Calculations on F on O's site in amorphous In-Ga-Zn oxide (In:Ga:Zn = 3:1:2) (at an O site originally bonded to In at 2.07 Å, In at 2.13 Å, In at 2.15 Å, Fermi level at the conduction band minimum, against ½F2 and ½O2) with r2SCAN meta-GGA (remark: a learned potential made the glass; not checked against measurements; one site in one model) yield a charged-state formation energy (q = +1) of -1.89 eV.